First-principles data

r2SCAN+rVV10 run on AlN(10-10), with one NH2 on each top Al and one H on each top N, band of the N-H stretch of weakly hydrogen-bonded NH bonded to three Al (one mode per cell) at the reacting site after the step N-H* + SiMe3(NMe2) → N-SiMe3* + HNMe2, 0.9 nm² cell (remark: not checked against measurements; the product may have lower forms) finished: out-of-plane IR intensity per cell = 8.4 km/mol
scalar-relativistic r2SCAN run on an isolated pair of neutral Cu and Cs atoms, lowest electronic state found, the interaction energy over the bare nuclei's repulsion (remark: not checked against measurements) finished: Coulomb screening function at an internuclear distance of 0.3 Å = 0.125, Coulomb screening function at an internuclear distance of 0.35 Å = 0.0979, Coulomb screening function at an internuclear distance of 0.45 Å = 0.0624, Coulomb screening function at an internuclear distance of 0.5 Å = 0.0495, Coulomb screening function at an internuclear distance of 0.6 Å = 0.0327, Coulomb screening function at an internuclear distance of 0.7 Å = 0.0225
PBEsol + defect scattering theory run on IrAl [Pm-3m], off-center N on Al's site (remark: not checked against measurements) finished: dρ_0/dc (c → 0) = 42.5 μΩ cm per at.%
PBE0-D3(BJ)//ωB97X-D3(BJ) run on the gas-phase reaction Si(CH3)2(N(CH3)2)2 + cyclo[OSiH2OSiH2OSiH2] → Si(CH3)2(N(CH3)2)(OSiH2OSiH2OSiH2N(CH3)2), second reactant: a molecular model of a siloxane ring of three Si; surface modeled: silica (remark: not checked against measurements) finished: reaction enthalpy ΔHr (298 K) = -56.1 kJ mol⁻¹